compound & symmetry & theory & result \\
\hline
(0001)-oriented BiPd$_{2}$Te$_{3}$ surface & #164 & DFT-r2SCAN & surface energy 0.3 J m-2 \\
rock-salt MgSe & - & the study of doping limits (r2SCAN+rVV10, against HSE06's band edges) & depth of the n-type pinning level below the bottom of the conduction band -0.31 eV; p-type pinning level E$_{pin}$ − E$_{VBM}$ -0.15 eV; larger of the n-type and p-type doping limits -0.15 eV \\